DFT results

SnSi11 [P3m1], P substituting for Si (site 7 of 11), 1 in 44 by DFT (r2SCAN) => ΔE_sub 0.30 eV
NbMoSSe3 [P3m1], As substituting for Se (site 1 of 3), 1 in 12 by optB88-vdW => ΔE_sub 1.48 eV
In3Ga3PAs5 [R3, #146], Pb(In) (site 3 of 3), 1 out of 12 by DFT (PBE) (remark: doubtful: it includes the strain energy of another functional's geometry) => ΔE_sub 1.01 eV
ZrO2 [P4_2/nmc, #137], Ta(Zr), 1 out of 8 by PET-OMat-S (machine-learned potential) => ΔE_sub 2.67 eV
GeSi5 [Imm2, #44], P(Si) (next to 2 Ge and 2 Si), 1 out of 25 by PET-OMat-S (machine-learned potential) => ΔE_sub 0.12 eV
Sc2Au2SnGe [P-4m2, #115], Mn(Sc) (site 2 of 2), 1 out of 8 by DFT (r2SCAN) => ΔE_sub 2.19 eV
C15 YIr2 [Fd-3m], Ni substituting for Ir, 1 in 16 by DFT (PBE) (remark: doubtful: it includes the strain energy of another functional's geometry) => ΔE_sub 0.24 eV
Ta2W2GeSi7 [Cm], Al substituting for Ge, 1 in 4 by DFT (PBE) (remark: doubtful: it includes the strain energy of another functional's geometry) => ΔE_sub -0.17 eV
K2ZrO3 [Pnma], Rb substituting for K, 1 in 8 by SCAN (remark: doubtful: it includes the strain energy of another functional's geometry) => ΔE_sub 0.10 eV
CuPt-ordered Ga2PAs [R3m], Te substituting for As, 1 in 7 by PBE+D4 (remark: doubtful: it includes the strain energy of another functional's geometry) => ΔE_sub 0.92 eV
Cu2GaAlO4 [P-3m1, #164], Cd(Ga), 1 out of 4 by MACE-MPA-0 (machine-learned potential) => ΔE_sub 3.61 eV
Ti2HfCN2 [I4/mmm, #139], B(C), 1 out of 5 by PET-OMAD-S (machine-learned potential) => ΔE_sub 1.28 eV